Crystal & Space group & System & Theory & Result \\
\hline
MnCrBr6 & Fdd2 & - & r2SCAN+U & volume 28.5 Å³/atom \\
RbVWBr$_{6}$ & P2$_{1}$/m & - & r2SCAN+U+rVV10 & volume 31.4 Å³/atom \\
RbCuCl$_{3}$ & C2/c & - & r²SCAN & heat of formation -1.38 eV atom⁻¹ \\
LiMn$_{2}$AsO$_{6}$ & R3 & element: Li & PBEsol+U+V (each end's U and V by linear response) & PBEsol+U+V average voltage for complete lithium deintercalation 4.53 V \\
BaZr(BO$_{3}$)$_{2}$ & R-3m & - & r2SCANh & theoretical band gap 5.43 eV \\
ScTe & Fm-3m & - & r2SCAN+rVV10 & total magnetic moment per atom 0.00 Bohr magnetons per atom \\
V$_{4}$O$_{5}$F & C2 & - & r2SCAN+U & volume 10.4 Å³/atom \\
KIr$_{4}$ZnP$_{4}$ & I-4m2 & - & r²SCAN & heat of formation -0.53 eV atom⁻¹ \\